Computed values

| Crystal | Symmetry | Functional | Remark | Result |
|---|---|---|---|---|
| 2D heterostructure MgAl2Se4/Mo0.75W0.25Te2 | - | r²SCAN+rVV10 with HSE06 band edges | this method failed a lab check: barrier for holes | valence-band offset (Mo0.75W0.25Te2 minus MgAl2Se4) 0.393 eV |
| 2D heterostructure PtSSe/MoS2 | - | r²SCAN+rVV10 with HSE06 band edges | - | conduction-band offset (PtSSe minus MoS2) 0.247 eV |
| Ag (001) coating on CaMoO4 (001) (scheelite structure) | - | r²SCAN+rVV10 with HSE06 band edges | - | n-type Schottky barrier height 0.511 eV |
| I4/mcm W5Si3(110) on P21/c HfO2(10-1) | - | r²SCAN+rVV10 | this method failed a lab check: work of separation | work of separation per unit area 2.09 J/m2 |
| Fm-3m Fe3Al(111) on P63/mmc MoS2(0001) | - | r²SCAN+rVV10 | this method failed a lab check: work of separation | work of separation per unit area 1.40 J/m2 |
| Cu(111) on LaAlO3(10−14) (rhombohedral perovskite structure) | - | r²SCAN+rVV10 | this method failed a lab check: a work of adhesion's change between two substrates | interface separation energy 1.10 J/m2; work of adhesion (capped at twice the metal surface energy) 1.10 J/m2; wetting angle θ 114 degrees |
| Mg3 O7 Sn2 | #36 | HSE06 | - | computed minimum direct band gap 4.31 eV; computed band gap with SOC 4.24 eV |
| Ca (111) on InGaO3 (0001) | - | r²SCAN+rVV10 with HSE06 band edges | this method failed a lab check: a barrier's change between two metals on one substrate | n-type Schottky barrier height -0.334 eV; p-type Schottky barrier height 3.63 eV |
| CuZn(110) on Al2O3(100) (β-gallia structure) | - | r²SCAN+rVV10 with HSE06 band edges | - | n-type Schottky barrier height 3.00 eV |
| LuRh2 (110) on Cu (100), fit 4 | - | r²SCAN+rVV10 | - | work of separation per unit area 3.57 J/m2; shortest distance across the interface 2.43 Å; contact potential difference Φ(LuRh2) − Φ(Cu) -0.180 eV |
| cubic ZnS (110) on LaAsTe (001) | - | r²SCAN+rVV10 | - | work of separation per unit area 0.640 J/m2; shortest distance across the interface 2.59 Å; interface dipole barrier 0.527 eV |
| Ag (111) on ScBO3 (10-14) | - | r²SCAN+rVV10 | this method failed a lab check: work of separation | work of separation per unit area 0.617 J/m2 |